First-principles data

compound	space group	system	functional	remark	result
Ga4PAs3	Amm2	neutral P interstitial, 32-atom cell	DFT (PBEsol)	doubtful	net magnetic moment of the simulation cell (spin only) 0.332 Bohr magnetons; highest spin moment of any atom 0.052 Bohr magnetons
monoclinic MoS$_2$Te$_2$W	No. 8	point defect Sb$_{\mathrm{Mo}}$, 1 out of 6	rVV10	doubtful: the moment doesn't fit the electron count, so bands are partly filled on this k-mesh	net magnetic moment of the simulation cell (spin only) 0.791 Bohr magnetons; highest spin moment of any atom 0.182 Bohr magnetons
monoclinic MgO$_6$V$_2$	No. 12	neutral point defect Vac$_{\mathrm{O}}$ (3-fold site), 27 atoms/cell	DFT (PBEsol)	-	net magnetic moment of the simulation cell (spin only) 2 Bohr magnetons; highest spin moment of any atom 1.382 Bohr magnetons
Y2TaNbO8	C2	neutral Y vacancy (site 2 of 2), 24-atom cell	DFT (PBEsol)	-	net magnetic moment of the simulation cell (spin only) 3 Bohr magnetons; highest spin moment of any atom 0.524 Bohr magnetons
tetragonal CaF$_2$	No. 139	neutral point defect V$_{\mathrm{F}}$, (001)-oriented, in-plane biaxial strain of +1%, supercell size 24 atoms	DFT (PBE)	-	net magnetic moment of the simulation cell (spin only) 1 Bohr magnetons; highest spin moment of any atom 0.030 Bohr magnetons
triclinic Al$_2$N$_4$NbO$_2$Ta	No. 1	point defect C$_{\mathrm{N}}$ (site 2 of 4), 12.5% C doping	DFT (PBEsol)	-	net magnetic moment of the simulation cell (spin only) 1 Bohr magnetons; highest spin moment of any atom 0.730 Bohr magnetons
SnO2	Cmmm	P substituting for O (site 2 of 2), under -2.4% of biaxial strain in the (110) plane, 6.25% P	PBE+D3	-	net magnetic moment of the simulation cell (spin only) 0.989 Bohr magnetons; highest spin moment of any atom 0.760 Bohr magnetons
rhombohedral CaF$_4$Sr	No. 166	neutral point defect F$_{\mathrm{i}}$, 24 atoms/cell	DFT (PBEsol)	-	net magnetic moment of the simulation cell (spin only) 1 Bohr magnetons; highest spin moment of any atom 0.496 Bohr magnetons
trigonal BeCd$_5$S$_3$Se$_3$	No. 156	point defect P$_{\mathrm{S}}$ (site 1 of 3), 1 out of 12	DFT (r2SCAN)	doubtful: the moment doesn't fit the electron count, so bands are partly filled on this k-mesh	net magnetic moment of the simulation cell (spin only) 0.556 Bohr magnetons; highest spin moment of any atom 0.177 Bohr magnetons
InGa3TeSe3	P3m1	Bi substituting for Se (site 2 of 3), 8.33% Bi	PBE+D3(BJ)	doubtful	net magnetic moment of the simulation cell (spin only) 0.414 Bohr magnetons; highest spin moment of any atom 0.041 Bohr magnetons
beta-N$_4$Si$_3$	-	point defect C$_{\mathrm{N}}$ (site 2 of 2), 1 out of 16	DFT (PBE)	-	net magnetic moment of the simulation cell (spin only) 1 Bohr magnetons; highest spin moment of any atom 0.359 Bohr magnetons
CdP$_2$Sn chalcopyrite	-	point defect Bi$_{\mathrm{Sn}}$, 1 out of 8	DFT (r2SCAN)	doubtful	net magnetic moment of the simulation cell (spin only) 0.111 Bohr magnetons; highest spin moment of any atom 0.012 Bohr magnetons
trigonal SSe$_3$Sn$_2$	No. 156	point defect Bi$_{\mathrm{Sn}}$ (next to 6 Se), 12.5% Bi doping	PBE+D3(BJ)	doubtful: the moment doesn't fit the electron count, so bands are partly filled on this k-mesh	net magnetic moment of the simulation cell (spin only) 0.539 Bohr magnetons; highest spin moment of any atom 0.043 Bohr magnetons
SiO2	P6322	Ag substituting for Si, 1 in 12	PBE0@PBE	-	net magnetic moment of the simulation cell (spin only) 3 Bohr magnetons
trigonal HgSeTe$_2$Zn$_2$	No. 156	point defect Mn$_{\mathrm{Zn}}$ (next to 3 Se and 1 Te), 1 out of 8	DFT (PBE)	doubtful	net magnetic moment of the simulation cell (spin only) 5.001 Bohr magnetons; highest spin moment of any atom 4.186 Bohr magnetons
Cd4SSeTe2	R3m	Sb substituting for Te (site 2 of 2), 1 in 8	AM05	doubtful: the moment doesn't fit the electron count, so bands are partly filled on this k-mesh	net magnetic moment of the simulation cell (spin only) 0.575 Bohr magnetons; highest spin moment of any atom 0.230 Bohr magnetons
Si6CGe5	Pmm2	B substituting for Si (site 2 of 4), 1 in 12	HSEsol	doubtful	net magnetic moment of the simulation cell (spin only) 0.001 Bohr magnetons; highest spin moment of any atom 0.000 Bohr magnetons
α-MoNa$_2$O$_4$	-	vanadium incorporated on the molybdenum sublattice, 1 out of 8	DFT (r2SCAN)	-	net magnetic moment of the simulation cell (spin only) 1 Bohr magnetons; highest spin moment of any atom 0.220 Bohr magnetons
rhombohedral InS	No. 160	neutral point defect V$_{\mathrm{In}}$ (site 1 of 2), 28 atoms/cell	DFT-LDA	doubtful	net magnetic moment of the simulation cell (spin only) 0.000 Bohr magnetons; highest spin moment of any atom 0.000 Bohr magnetons
Sc2MnSe4	I41/amd	Cr substituting for Mn, 1 in 4	DFT-LDA	-	net magnetic moment of the simulation cell (spin only) 19 Bohr magnetons; highest spin moment of any atom 4.303 Bohr magnetons
orthorhombic AsAu$_4$Bi$_2$PSr$_4$	No. 44	neutral point defect V$_{\mathrm{Bi}}$, 24 atoms/cell	DFT (PBE)	doubtful: the moment doesn't fit the electron count, so bands are partly filled on this k-mesh	net magnetic moment of the simulation cell (spin only) 0.769 Bohr magnetons; highest spin moment of any atom 0.069 Bohr magnetons
Sr2GaTaO6	I4/m	N substituting for O (6-fold site), 1 in 24	DFT (r2SCAN)	doubtful	net magnetic moment of the simulation cell (spin only) 1 Bohr magnetons
cubic F$_6$GeKNa	No. 216	point defect O$_{\mathrm{F}}$, 16.7% O doping	DFT (r2SCAN)	-	net magnetic moment of the simulation cell (spin only) 1 Bohr magnetons; highest spin moment of any atom 0.549 Bohr magnetons
cubic Li$_8$S$_3$Se	No. 221	neutral point defect Li$_{\mathrm{Se}}$, 48 atoms/cell	PBE+D3(BJ)	-	net magnetic moment of the simulation cell (spin only) 0.999 Bohr magnetons; highest spin moment of any atom 0.039 Bohr magnetons
half-Heusler BiGdPt	-	neutral point defect Bi$_{\mathrm{i}}$, 24 atoms/cell	DFT (r2SCAN)	doubtful	net magnetic moment of the simulation cell (spin only) 56.11 Bohr magnetons; highest spin moment of any atom 7.028 Bohr magnetons
AlSb	F-43m	neutral Al vacancy, 32-atom cell	DFT (PBE)	doubtful: the moment doesn't fit the electron count, so bands are partly filled on this k-mesh	net magnetic moment of the simulation cell (spin only) 1.845 Bohr magnetons; highest spin moment of any atom 0.122 Bohr magnetons
tetragonal HgS$_4$Zn$_3$	No. 115	neutral point defect V$_{\mathrm{Hg}}$, (001) biaxial strain ε = +1.2% (indexed on the ordered crystal's axes), 32 atoms per cell	DFT (PBEsol)	doubtful	net magnetic moment of the simulation cell (spin only) 0.421 Bohr magnetons; highest spin moment of any atom 0.028 Bohr magnetons
trigonal Al$_8$S$_3$Se$_5$	No. 156	point defect Sn$_{\mathrm{Al}}$ (site 5 of 8), 1 out of 24	PBE+D3(BJ)	doubtful	net magnetic moment of the simulation cell (spin only) 0.375 Bohr magnetons; highest spin moment of any atom 0.016 Bohr magnetons
monoclinic AlAs$_8$Ga$_7$	No. 6	neutral point defect V$_{\mathrm{As}}$ (site 5 of 6), 32 atoms/cell	r2SCAN+D4	doubtful: the moment doesn't fit the electron count, so bands are partly filled on this k-mesh	net magnetic moment of the simulation cell (spin only) 0.630 Bohr magnetons; highest spin moment of any atom 0.064 Bohr magnetons
triclinic MoSe$_4$W	No. 2	point defect Bi$_{\mathrm{Mo}}$, 1 out of 4	hybrid DFT (HSE06)	doubtful	net magnetic moment of the simulation cell (spin only) 1 Bohr magnetons
MgCdSn2O6	R3	V substituting for Sn (site 2 of 2), 1 in 8	DFT (PBE)	-	net magnetic moment of the simulation cell (spin only) 0.925 Bohr magnetons; highest spin moment of any atom 0.874 Bohr magnetons
Ge2SiN4	Cc	neutral N vacancy (site 2 of 4), 28-atom cell	DFT-LDA	doubtful	net magnetic moment of the simulation cell (spin only) 0.312 Bohr magnetons; highest spin moment of any atom 0.068 Bohr magnetons